DFT results

## MoWTi2Si4 [Pmm2], +3% biaxial strain in the (001) plane, other dimensions held
MACE-MPA-0 (machine-learned potential) results
remark: doubtful: it relaxed to a cell whose proportions differ from the given one's by over 8%
energy relative to the unstrained cell: 30.64 meV/atom
mean in-plane stress, positive in tension: 10.01 GPa

## SnBi4Te7 [P-3m1], +0.75% biaxial strain in the (0001) plane
rev-vdW-DF2 results
energy relative to the unstrained cell: 0.719 meV/atom
mean in-plane stress, positive in tension: 0.452 GPa

## Ga4TeSeS2 [P3m1], -0.8% biaxial strain in the (0001) plane
LDA results
energy relative to the unstrained cell: 1.110 meV/atom
mean in-plane stress, positive in tension: -0.954 GPa

## MoZrN2 [P-3m1], -1% uniaxial strain along [0001]
PET-OMat-S (machine-learned potential) results
energy relative to the unstrained cell: 1.154 meV/atom
uniaxial stress, positive in tension: -3.260 GPa

## ordered Ge0.625Si0.375 [P3m1], +1% uniaxial strain along [11-20], other dimensions held
PET-OMAD-S (machine-learned potential) results
energy relative to the unstrained cell: 0.872 meV/atom
uniaxial stress, positive in tension: 1.309 GPa

## ordered Ga0.5Al0.5P [P-4m2], +1% biaxial strain in the (001) plane
rSCAN results
energy relative to the unstrained cell: 1.826 meV/atom
mean in-plane stress, positive in tension: 1.414 GPa

## Ga5InAs3Sb3 [Cm], +4.5% shear strain between [100] and [010]
SevenNet-0 (machine-learned potential) results
energy relative to the unstrained cell: 2.948 meV/atom
shear stress: 0.755 GPa

## SnSi3Ge4 [P3m1], +2.4% biaxial strain in the (0001) plane
GFN1-xTB (tight binding) results
energy relative to the unstrained cell: 11.78 meV/atom
mean in-plane stress, positive in tension: 3.084 GPa

## CuAu-ordered GaP0.5As0.5, +1% biaxial strain in the (001) plane
PBE results
energy relative to the unstrained cell: 1.483 meV/atom
mean in-plane stress, positive in tension: 1.162 GPa

## ordered Hf0.75Zr0.25Se2, 2D sheet, +1.5% biaxial strain in its plane
PBE results
energy relative to the unstrained cell: 4.432 meV/atom
mean in-plane stress, positive in tension: 1.149 N/m

## orthorhombic sodium tetrafluoroborate, +1% biaxial strain in the (100) plane
SevenNet-0+D3(BJ) (machine-learned potential) results
energy relative to the unstrained cell: 0.512 meV/atom
mean in-plane stress, positive in tension: 0.668 GPa

## 3C-SiC [F-43m], -3% uniaxial strain along [110]
PBE results
energy relative to the unstrained cell: 14.21 meV/atom
uniaxial stress, positive in tension: -14.70 GPa